First-principles data

We ran PBEsol on r²SCAN geometries on Be substituting for Ta in amorphous TaB2 (averaged over the different sites) (remark: not checked against measurements; a learned potential made the glass; some hops differ from the host atom's; only 2 sites gave a value; sites were chosen for an easy hop of the host's atom) and found that its solute–vacancy binding energy for an adjacent Ta vacancy (positive = attraction) is -0.23 eV.

When In substituting for Ta in amorphous Ru37Ta37N26 (averaged over the different sites) is calculated with DFT-r2SCAN (remark: not checked against measurements; a learned potential made the glass; some hops differ from the host atom's; only 1 site gave a value; sites were chosen for an easy hop of the host's atom), the solute–vacancy binding energy for an adjacent Ta vacancy (positive = attraction) is 0.28 eV and the vacancy-mechanism activation energy referenced to Ta self-diffusion, ΔE_m − E_b with E_b positive for attraction is -1.14 eV.

When Ge substituting for Ta in amorphous Ta39Al14N47 (averaged over the different sites) is calculated with PBEsol on r²SCAN geometries (remark: not checked against measurements; a learned potential made the glass; sites were chosen for an easy hop of the host's atom), the solute–vacancy binding energy for an adjacent Ta vacancy (positive = attraction) is -0.54 eV, the ΔE‡ for the hop into a neighboring Ta vacancy is 0.40 eV and the vacancy-mechanism activation energy referenced to Ta self-diffusion, ΔE_m − E_b with E_b positive for attraction is -0.42 eV.